First-principles data

With DFT (LDA), we obtain for triclinic YBr2Cl (No. 1) an E_form of -2.36 eV per atom. With DFT (r2SCAN), we obtain for orthorhombic ZrSnS2Se2 (No. 44) an E_form of -1.02 eV per atom. With HSE06+D3(BJ), we obtain for Ti2Pt2S3Se5 (Pm) an E_form of -0.91 eV per atom. With hybrid DFT (HSE06), we obtain for Na3AuS2 (R-3c) (remark: doubtful: it includes the strain energy of another functional's geometry) an E_form of -0.99 eV per atom. Calculations on LiMgHgBi (F-43m) with hybrid DFT (HSE06) yield an E_form of -0.36 eV per atom. Calculations on CoNi2Ga (P4/mmm) with LAK (remark: doubtful: it includes the strain energy of another functional's geometry) yield an E_form of -0.14 eV per atom. With rSCAN, we obtain for trigonal Ge6SSeTe4 (No. 156) (remark: doubtful: it includes the strain energy of another functional's geometry) an E_form of -0.06 eV per atom. With DFT (r2SCAN), we obtain for tetragonal ZrRuAg2 (No. 139) an E_form of -0.12 eV per atom. Calculations on tetragonal NbPt4 (No. 87) with MS1 yield an E_form of -0.58 eV per atom. Calculations on trigonal Cu2TiP2 (No. 164) with DFT (r2SCAN) yield an E_form of -0.61 eV per atom. Calculations on Ta4AsP7 (P1) with DFT (r2SCAN) yield an E_form of -0.72 eV per atom. With LAK, we obtain for tetragonal SrMgLaIn (No. 99) an E_form of -0.36 eV per atom.